First-principles data

Q: What does r2SCAN meta-GGA give for CeRhIn (P-62m)?
A: The 5d-projected electron count per Ce site in the occupied bands is 2.2, the cerium 5d band centre (filled states only, Fermi level at zero) is -2.26 eV, the 4f-projected electron count per Ce site in the occupied bands is 1.2, the cerium 4f band centre (filled states only, Fermi level at zero) is -0.32 eV, the 4d-projected electron count per Rh site in the occupied bands is 8.4 and the rhodium 4d band centre (filled states only, Fermi level at zero) is -2.23 eV.

Q: What does r2SCAN meta-GGA give for Ba$_8$In$_2$Si (C2/m)?
A: The net magnetization is 0.047 T and the DOS spin polarization at E$_F$ is 83 %.

Task: estimate the r2SCAN meta-GGA result for HfTiB$_3$ (Cmcm).
Answer: absorptive part ε$_2$ of the interband dielectric function averaged from 800 to 2500 nm 24

Q: What does r2SCAN meta-GGA give for Ti$_6$VAl$_3$ (P2$_1$/m)?
A: The density of states at the Fermi energy is 0.69 per eV per atom.

Q: What does r2SCAN+U give for TlFeMo2O8 (P-3m1)?
A: The ΔH$_f$ is -1.8 eV per atom.

Q: What does r2SCAN meta-GGA give for Sc$_8$Ge$_3$AsTe$_4$ (R-3m)?
A: The average QTAIM atomic volume of Sc is 11.9 Å^3, the average QTAIM atomic volume of Ge is 32.1 Å^3, the average QTAIM atomic volume of As is 31.8 Å^3 and the average QTAIM atomic volume of Te is 37.2 Å^3.

Q: What does r2SCAN meta-GGA give for YbBeF$_4$ (P2$_1$/c)?
A: The ∂E$_g$/∂p is 24.1 meV/GPa, the theoretical bandgap volume deformation potential α$_V$ is -1.87 eV, the theoretical V(∂E$_g$^dir/∂V) is -1.90 eV and the inverse volume compressibility is 77.5 GPa.

Task: estimate the r2SCAN meta-GGA result for Sr$_2$Pd$_2$Pt$_2$P$_3$ (I-4m2).
Answer: shortest Pt–P bond length 2.35 Å, shortest Pd–P bond length 2.52 Å and shortest Sr–P bond length 3.14 Å